DFT results

[r2SCAN+rVV10] P-62m TaN(11-20) on Fm-3m HoS(100): V_CPD = 2.74 eV